At the RPBE on rescaled r2SCAN geometries level, a free-standing 0.43 nm thick (110) film of trimolybdenum silicide in No. 223 (5-layer slab, Si-terminated on both sides) (remark: this method missed its lab check on elements' work functions) shows an electron work function of 4.45 eV.
According to r2SCAN on rescaled PBEsol geometries, a free-standing 0.2 nm thick (111) film of cobalt metal in No. 225 (1-atom-thick layer) (remark: this method missed its lab check on elements' work functions) has an electron work function of 4.38 eV.
According to rev-vdW-DF2, an adlayer of (CH3)3CN on Si-terminated Mo5Si3(110) (1.01 nm² cell) has a work function at a coverage of 1.0 per nm² of 4.35 eV, an average QTAIM (Bader) charge per adsorbate at 1.0 nm⁻² of -1.16 e, a work function at a coverage of 2.0 per nm² of 3.94 eV, an average QTAIM (Bader) charge per adsorbate at 2.0 nm⁻² of -1.18 e, a work function at a coverage of 3.0 per nm² of 3.52 eV and an average QTAIM (Bader) charge per adsorbate at 3.0 nm⁻² of -1.26 e.
At the rev-vdW-DF2 level, CO/CoSi₂(110), Co/Si-terminated surface (in-plane cell area 1.21 nm²) shows a work function at a coverage of 0.8 per nm² of 5.25 eV, an average QTAIM (Bader) charge per adsorbate at 0.8 nm⁻² of -0.22 e, a work function at a coverage of 3.3 per nm² of 5.62 eV, an average QTAIM (Bader) charge per adsorbate at 3.3 nm⁻² of -0.21 e, a work function at a coverage of 4.9 per nm² of 5.82 eV and an average QTAIM (Bader) charge per adsorbate at 4.9 nm⁻² of -0.21 e.
According to r2SCAN+rVV10, a full inhibitor layer of pentanenitrile (bound by BuCN → C5H8N* + ½ H2) on pristine TiN(100) (2.8 molecules per nm² in a 1.78 nm² surface cell) has a work function φ of 3.51 eV.
According to r2SCAN+rVV10, a pseudomorphic Rh film on V(100) (2 atomic layers) (remark: the slab's magnetism may be an artefact) has a work function, φ of 4.66 eV, a d_min between first-ML atoms and substrate V of 2.53 Å, a net atomic charge from Bader analysis, per first-layer atom of -0.66 e, a magnitude of the Hirshfeld spin moment per top-layer atom of 1.28 μ_B and an εd − EF (top layer) of -1.59 eV.
According to rev-vdW-DF2//r2SCAN+rVV10, N-adsorbed Cu(111) (θ = 9.1 N/nm², initially adsorbate-free surface) (surface area of 0.66 nm² per cell) (remark: a rebuilt layer, which a real surface needn't reach; r2SCAN+rVV10 missed its lab check on level shifts) has an E_vac − EF of 5.20 eV and a modification-induced work function change, ΔΦ of 0.14 eV.
At the r2SCAN+rVV10 level, initially bare RuAl(110), after adsorbing 12.0 N per nm² (1.00 nm² cell) (remark: a rebuilt layer, which a real surface needn't reach; r2SCAN+rVV10's magnetism here may be an artefact; this method missed its lab check on level shifts) shows an E_vac − EF of 4.80 eV and a modification-induced work function change, ΔΦ of -0.03 eV.
According to r2SCAN+rVV10, N-adsorbed Ir(111) (θ = 11.8 N/nm², initially adsorbate-free surface) (surface area of 0.76 nm² per cell) (remark: this method missed its lab check on level shifts) has an E_vac − EF of 6.73 eV and a modification-induced work function change, ΔΦ of 1.08 eV.
At the RPBE//r2SCAN+rVV10 level, F-adsorbed Ru(0001) (θ = 15.9 F/nm², initially adsorbate-free surface) (surface area of 0.76 nm² per cell) (remark: r2SCAN+rVV10 missed its lab check on level shifts) shows an E_vac − EF of 7.09 eV and a modification-induced work function change, ΔΦ of 2.29 eV.
According to rev-vdW-DF2, single Cs atom on freestanding 1H-TaS₂ monolayer with one S vacancy in the top S layer (landing site when arriving from above, periodic 47-atom sheet) has a Φ (atom side) of 4.58 eV.
According to RPBE on rescaled r2SCAN geometries, a free-standing 0.77 nm thick (100) film of nickel monosilicide in No. 62 (atomic layers: 12, termination: Si on Ni (both surfaces), as-cut outer layer spacing: 0.87 Å, adsorbate: Cl (ordered, top surface), coverage: 5.4 atoms/nm²) (remark: this method missed its lab check on elements' work functions) has an average work function of the top and bottom surfaces of 4.67 eV.